Calculations on an IrAl(001)/PbZr$_{0.5}$Ti$_{0.5}$O$_3$(001)/IrAl(001) capacitor (P4mm film, Ir-terminated electrodes) under short-circuit boundary conditions (16 cation planes thick, ending in (Zr,Ti)O2 below and PbO above, ordered alloy, CsCl-type IrAl strained to fit the film, abrupt single-domain model, polarized away from the top interface, at the interface that the polarization points away from) with r2SCAN+rVV10 (remark: not checked against measurements; the electrode is strained by up to 5.7%) yield a N$_{contacts}$/A for O(film)–Ir(electrode) of 6.3 per nm², a shortest distance from a film oxygen atom to an electrode iridium atom of 2.01 angstrom, a mean contact distance between the film's oxygen and the electrode's iridium atoms of 2.03 angstrom, a N$_{contacts}$/A for Pb(film)–Ir(electrode) of 6.3 per nm², a shortest distance from a film lead atom to an electrode iridium atom of 2.63 angstrom and a mean contact distance between the film's lead and the electrode's iridium atoms of 2.63 angstrom.